Simulation summary

Task: estimate the r2SCAN+rVV10 result for the Ir(110)/h-BN monolayer junction.
Answer: unrelaxed W$_{sep}$ 1.011 J m⁻², interfacial separation d$_{int}$ 2.514 Å, contact work function 4.965 eV and vacuum-level shift ΔE$_{vac}$ upon sheet adsorption -1.213 eV

Q: What does r2SCAN+rVV10 with HSE06 band edges give for a face-centered cubic Ag(111)/antifluorite K$_{2}$S(111) Schottky contact (remark: this method failed a lab check: a barrier's change between two metals on one substrate)?
A: The Schottky barrier height for electrons is 2.33 eV and the Schottky barrier height for holes is 1.03 eV.

Task: estimate the r2SCAN+rVV10 result for P4/nmm BiOF(001) on R-3m Bi2GeTe4(0001).
Answer: work of separation 0.30 J m⁻², shortest nearest-neighbor distance across the interface 3.43 Å and interfacial dipole shift 0.17 eV

Q: What does r2SCAN+rVV10 give for orthorhombic NiSi(001) grown on tetragonal MgF$_{2}$(100)?
A: The shortest nearest-neighbor distance across the interface is 1.71 Å and the interfacial dipole shift is 0.30 eV.

Task: estimate the r2SCAN+rVV10 result for rhombohedral LaCuO$_{2}$(01$\bar{1}$2) grown on tetragonal BaSe$_{3}$(100).
Answer: work of separation 0.57 J m⁻², shortest nearest-neighbor distance across the interface 2.51 Å and interfacial dipole shift -1.03 eV

Q: What does r2SCAN+rVV10 give for Pm-3m HoTl(100) on I4/mmm Mn3Ga(001)?
A: The work of separation is 2.72 J m⁻², the shortest nearest-neighbor distance across the interface is 3.05 Å and the work function difference (HoTl minus Mn$_{3}$Ga) is -0.82 eV.

Task: estimate the r2SCAN+rVV10 result for monolayer InSe on Mo(100) (remark: the sheet didn't stay whole).
Answer: unrelaxed W$_{sep}$ 4.779 J m⁻², interfacial separation d$_{int}$ 1.762 Å, contact work function 3.924 eV and vacuum-level shift ΔE$_{vac}$ upon sheet adsorption 1.291 eV

Q: What does r²SCAN give for SiO$_{2}$/4H-SiC(0001) interface with Al on the Si site (areal density 0.58 × 10¹⁴ cm⁻²) (remark: includes band bending; an idealized interface; this method failed its lab check)?
A: The dopant-induced potential step at the SiO$_{2}$/SiC interface (positive when SiO$_{2}$ bands rise relative to SiC) is 0.14 eV.